crystal, symmetry, system, method, minimum optical phonon frequency ω_min at the Γ point (imaginary modes negative) [cm^-1]
β-PbO, Pbcm, +0.5% biaxial strain in the (100) plane, rVV10, 50.87
TiZr2S3Se3, P3m1, -, r²SCAN+rVV10, 23.34
BeZn3TeS3, #160, -, HSE12, 82.44
Ru3Zn2Si (ruthenium zinc silicide), #65, -, HSE06, 54.44
Pd-Ga-Sn compound PdGaSn, #216, -, r2SCAN, 128.3
Pb4Zr3O10, I4/mmm, -, HISS, -126.2
Cd2SnGeP4, #82, +3.6% biaxial strain in the (100) plane, PBEsol, 59.87
Fe-Ir compound Fe4Ir, #87, +2% uniaxial strain along [110], SevenNet-0 (machine-learned potential), 112.0